* atomic S on the Mo/Si-terminated tetragonal MoSi2(110) surface, 1.9 S atoms/nm², most stable site: RPBE on rescaled rev-vdW-DF2 geometries (remark: the same calculation in rev-vdW-DF2 missed its lab check on pure metals) ΔE_S = E(S*) − E(*) − [E(H2S, gas) − E(H2, gas)] -1.62 eV
* atomic B adsorbate on the Si-terminated NiSi2 (111) facet, 2.0 B/nm², most stable site: rev-vdW-DF2 (remark: this method missed its lab check on pure metals) adsorption energy of B relative to gas-phase BH3 − 3/2 H2 (negative = exothermic) 0.83 eV
* one N2 molecule on suspended, defect-free monolayer InSe: RPBE-D3(0) on r2SCAN+rVV10 geometries (remark: r2SCAN+rVV10 missed its lab check on the few such cases measured) energy of physisorption (negative if energetically favourable) -0.093 eV, adsorption energy in the well inside the pore (vs. free gas, negative if bound) 2.64 eV
* atomic O on the N-terminated ε-TaN(10-11) surface, 1.2 O/nm², most stable site: BEEF-vdW on rescaled rev-vdW-DF2 geometries (remark: the same calculation in rev-vdW-DF2 missed its lab check on pure metals) ΔE_O = E(O*) − E(*) − [E(H2O, gas) − E(H2, gas)] -2.26 eV
* atomic S on the ferromagnetic Ni(100) surface, 1.8 S atoms/nm², most stable site: rev-vdW-DF2 (remark: this method missed its lab check on pure metals) ΔE_S = E(S*) − E(*) − [E(H2S, gas) − E(H2, gas)] -2.81 eV
* one H2O molecule on free-standing graphene with a four-atom hole (one C and its three neighbours): RPBE-D3(0) on r2SCAN+rVV10 geometries (remark: r2SCAN+rVV10 missed its lab check on the few such cases measured) energy of physisorption (negative if energetically favourable) -0.165 eV
* atomic P adsorbate on the Al-terminated NiAl (100) facet, 1.5 P/nm², most stable site: r2SCAN+rVV10 on rescaled rev-vdW-DF2 geometries (remark: the same calculation in rev-vdW-DF2 missed its lab check on pure metals; the clean slab may be magnetic) adsorption energy of P relative to gas-phase PH3 − 3/2 H2 (negative = exothermic) -2.08 eV
* atomic O on the TiN(100) surface, 1.4 O/nm², most stable site: r2SCAN+rVV10 on rescaled rev-vdW-DF2 geometries (remark: the same calculation in rev-vdW-DF2 missed its lab check on pure metals) ΔE_O = E(O*) − E(*) − [E(H2O, gas) − E(H2, gas)] -0.75 eV
* one He atom on free-standing graphene with a divacancy whose 4 rim atoms each carry one H: rev-vdW-DF2 on r2SCAN+rVV10 geometries (remark: r2SCAN+rVV10 missed its lab check on the few such cases measured) energy of physisorption (negative if energetically favourable) -0.026 eV
* H-covered 2×2 InN(0001) with adsorbed N adatoms, reaction InCH3(g) → InCH3* (adsorption of a growth species), 1.30 nm² simulation cell: r2SCAN+rVV10 (remark: not checked against measurements; a bond of the slab itself opens) E_ads (negative for exothermic adsorption) -2.14 eV
* atomic S adsorbate on the Sc-terminated ScSi (010) facet, axis convention c < a < b, Γ_S = 1.7 nm⁻², preferred site: RPBE on rescaled rev-vdW-DF2 geometries (remark: the same calculation in rev-vdW-DF2 missed its lab check on pure metals) ΔE_S = E(S*) − E(*) − [E(H2S, gas) − E(H2, gas)] -1.78 eV
* adsorbate-free InSb(110), reaction GaCH3(g) → GaCH3* (adsorption of a growth species), 1.80 nm² simulation cell: HSE06-D3(BJ)//r2SCAN+rVV10 (remark: not checked against measurements) E_ads (negative for exothermic adsorption) -1.58 eV